DFT results

Crystal & Space group & Case & Theory & Remark & Sole stable charge state [e] \\
\hline
indium arsenide (InAs) & - & B$_\text{In}$ & r2SCAN+rVV10 with HSE06 band edges & this method missed its lab check & 0.00 \\
zincblende Ge$_{0.5}$Si$_{0.5}$ & - & Ru$_\text{i}$ & DD-RSH-CAM & a lower state may be missing; this method missed its lab check & 0.00 \\
2H-tungsten diselenide & - & Te$_\text{Se}$ & r2SCAN+rVV10 with HSE06 band edges & - & 0.00 \\
gallium antimonide (GaSb) & - & P$_\text{Sb}$ & r2SCAN+rVV10 with HSE06 band edges & - & 0.00 \\
germanium (Ge) & - & C$_\text{Ge}$ & r2SCAN with HSE06 band edges & this method missed its lab check & 0.00 \\
sinoite (disilicon dinitride oxide) & - & Li$_\text{i}$ & hybrid DFT (HSE06) & a lower state may be missing; the carriers may be the host's own; a further charge may be stable; this method missed its lab check & 1 \\
alpha-arsenic telluride & #12 & Ga$_\text{As}$, 4i site, CN = 6 (Te), mean d = 2.88 Å & hybrid DFT (HSE06) & a further charge may be stable; this method missed its lab check & 0.00 \\
α-tin monoxide & - & Ru$_\text{Sn}$ & r2SCAN+rVV10 with HSE06 band edges & a further charge may be stable; this method missed its lab check & 0.00 \\
In3AlAs4 & P-43m & La on In's site, an ordered alloy & r2SCAN+rVV10 with HSE06 band edges & - & 0.00 \\
GeSi3 & P-4m2 & interstitial Mo, an ordered alloy & r2SCAN with HSE06 band edges & a lower state may be missing; a further charge may be stable; this method missed its lab check & 0.00 \\
hexagonal molybdenum disilicide & - & Ge$_\text{Si}$ & hybrid DFT (HSE06) & this method missed its lab check & 0.00 \\
wurtzite InN & P63mc & Fe on In's site & hybrid DFT (HSE06) & this method missed its lab check & 0.00 \\